Task: estimate the mBEEF result for BaSn [Cmcm].
Answer: average vF 3.515 10⁵ m/s and energy difference ΔE with respect to the P63/mmc phase -216.4 meV atom⁻¹

Q: What does PET-OMat-S (machine-learned potential) give for La2Ni2SnSiC2 [P4mm]?
A: The ΔHf is -0.3 eV atom⁻¹.

Q: What does HSE06 give for MgZn₂O₃ [P3̄m1] (+1.6% biaxial strain in the (0001) plane)?
A: The strain along the (0001) plane normal is -1.031 %.

Task: estimate the SCAN+rVV10 result for Bi₈O₈Te₃S [P4/mmm] (+4.5% shear strain between [110] and [001]).
Answer: calculated band-gap energy 0.0 eV